Calculated properties

| formula | case | theory | remark | distance from F to the nearest surface Ru atom [Å] | longest F–Ru bond length to the surface [Å] | vertical distance above the highest heavy atom of the adsorbate-free surface [Å] |
|---|---|---|---|---|---|---|
| bare (0001)-oriented ruthenium surface | F atom (bonded to 3 Ru of the surface; one of 3 alike) of the adsorbed product of the step WF4* → WF3* + F* (earlier: WF6 dissociates at its bond to F, then the fragment gives F to the face), adsorbed at an areal density of 0.99/nm² | r2SCAN+rVV10 | the product may have lower forms | 2.21 | 2.25 | 1.6 |